Simulation summary

When Ni2CuPb (Fm-3m, #225) is calculated with PET-OMat-S (machine-learned potential) (remark: without LO-TO splitting), the highest Γ-point phonon frequency is 189 cm^-1.

We ran PBEsol on Y2Ni4AlGe3 (P-4m2, #115) (remark: without LO-TO splitting) and found that its highest Γ-point phonon frequency is 331 cm^-1.

We ran r²SCAN on SbTlF6 (R-3, #148) (remark: doubtful: two programs disagree under PBEsol) and found that its volume per atom is 17.8 A^3/atom.

When tetradymite-type Sb2SeTe2 (R-3m) (-2% biaxial strain in the (11-20) plane) is calculated with rev-vdW-DF2, the strain energy per atom is 6.045 meV atom⁻¹ and the mean in-plane normal stress in the tension-positive convention is -1.628 GPa.

When Co6ZnGe (P4/mmm, #123) (FM ordering) is calculated with PBEsol, the lattice constant a is 3.951 Å, the cell length c is 5.629 Å, the mass per unit volume is 9.289 g/cm^3 and the mean NN distance is 2.420 Å.

We ran PBEsol on In5Ga3P8 (C2/m, #12) and found that its formation energy from the elements is -0.03 eV per atom.

When TaWMo2S8 (P3m1, #156) is calculated with r2SCAN+D3(BJ), the K_0 is 60 GPa.

When TiTe2 (P63/mmc) is calculated with vdW-DF-cx (remark: doubtful: it includes the strain energy of another functional's geometry), the formation energy from the elements is -0.61 eV per atom. Experiment gives TiTe2 (P-3m1) a formation enthalpy of -50.9 kcal/mol.

We ran PBEsol on MgGeSi2N4 (I-4) and found that its volume per atom is 11.4 A^3/atom.

When Ti4TaCrB4 (P3m1) is calculated with PBEsol, the formation energy from the elements is -0.14 eV per atom.

We ran r2SCAN+rVV10 on Ni3AgSn2Sb (Cm) (+3% biaxial strain in the (100) plane) and found that its volume per atom is 17.4 A^3/atom.

When HfOS (P2_13, #198) (ε_[001] = -3%, uniaxial) is calculated with PBEsol, the volume per atom is 14.8 A^3/atom.

When CoCuIn (I4mm) is calculated with HISS, the elastic stiffness c13 is 116.8 GPa, the elastic stiffness c33 is 191.2 GPa, the elastic stiffness c44 is 73.54 GPa, the Poisson's ratio (Voigt–Reuss–Hill average) is 0.318, the aggregate compressional wave velocity V_P is 4.712 km s⁻¹ and the polycrystalline transverse sound velocity is 2.436 km s⁻¹.

When MnCoPd2Ni2 (P2/m) (+0.75% uniaxial strain along [010]) is calculated with r²SCAN, the density of states within about 0.2 eV of the Fermi energy is 0.661 states/eV per atom, the spin polarisation near the Fermi level is -54.85 %, the maximum site-projected spin moment is 3.729 Bohr magnetons, the strain energy per atom is 0.332 meV atom⁻¹ and the σ (uniaxial, tension positive) is 0.928 GPa.

We ran Stillinger-Weber (force field) on Cd6SSe4Te (P3m1, #156) and found that its volume per atom is 28.1 A^3/atom.

We ran r²SCAN on CrCu3 (I4/mmm, #139) and found that its density of states within about 0.4 eV of the Fermi energy is 0.276 states/eV per atom, its isotropic shear modulus μ (Hill approximation) is 59.34 GPa, its Young's modulus (Voigt–Reuss–Hill average) is 155.9 GPa, its maximum site-projected spin moment is 3.485 Bohr magnetons, its Poisson's ratio (Voigt–Reuss–Hill average) is 0.314 and its aggregate compressional wave velocity V_P is 5.178 km s⁻¹.

When CTe2 (P4_2/mnm, #136) (pressure: 1.5 GPa) is calculated with r2SCAN0, the computed smallest direct gap is 2.430 eV.

We ran r²SCAN on hR24-WB3 (R-3m, #166) and found that its computed band gap is 0.00 eV.

When As2S2Se (R-3m, #166) is calculated with SOGGA, the computed smallest direct gap is 0.936 eV.

When V8Zn (I4/mmm, #139) is calculated with r²SCAN, the lattice constant a is 8.834 Å, the cell length c is 3.086 Å, the mass per unit volume is 6.521 g/cm^3, the mean NN distance is 2.561 Å, the smallest first-neighbour distance of zinc is 2.631 Å and the longest Zn–neighbour distance in the first coordination sphere is 3.086 Å.

We ran PBEsol on MgLa3O (Pm-3m, #221) (ε_[001] = -2%, uniaxial) and found that its density of states within about 0.2 eV of the Fermi energy is 0.766 states/eV per atom, its strain energy per atom is 3.063 meV atom⁻¹ and its σ (uniaxial, tension positive) is -1.917 GPa.

When Mg3Zn3Se5Te (P3m1, #156) is calculated with r²SCAN, the computed band gap is 1.35 eV.

We ran r²SCAN on gillespite-type SrCrSi4O10 and found that its elastic stiffness c44 is 23.16 GPa, its maximum site-projected spin moment is 3.182 Bohr magnetons, its Poisson's ratio (Voigt–Reuss–Hill average) is 0.329, its aggregate compressional wave velocity V_P is 6.921 km s⁻¹, its polycrystalline transverse sound velocity is 3.494 km s⁻¹ and its θ_D from the mean sound velocity is 488.8 K.

When CsNa2SbSe4 (I-42m, #121) (uniaxial [100] strain of +1.6%, laterally clamped) is calculated with r²SCAN, the computed band gap is 1.97 eV.

When RbCuGe2 (P4_2/mmc, #131) is calculated with r²SCAN (remark: doubtful: it relaxed to a cell whose proportions differ from the given one's by over 8%), the directional harmonic mean hole mass ⟨1/m_h*⟩⁻¹ is 0.378 m0.

We ran vdW-DF-cx on L12 HfPt3 (Pm-3m, #221) and found that its K_0 is 253 GPa.

We ran PBEsol on Mg4La2PtLi (Amm2, #38) and found that its K_0 is 47 GPa.

We ran N12-SX on AsAl4B3N8 (P3m1, #156) and found that its computed smallest direct gap is 1.832 eV.

We ran HSE06+D3(BJ) on InPS (C2/m, #12) and found that its volume per atom is 23.5 A^3/atom.

We ran SCAN+rVV10 on MgZn3S2Se2 (R3m) (remark: doubtful: the cell isn't fully relaxed) and found that its volume per atom is 21.5 A^3/atom.

When BaCuF6 (R-3m, #166) is calculated with PBEsol, the spin polarisation near the Fermi level is 98.85 %.

We ran HSE06 on InAl5As3P3 (P3m1, #156) (uniaxial [11-20] strain of -2.25%, laterally clamped) (remark: doubtful) and found that its conduction-band effective mass is 0.32 m0.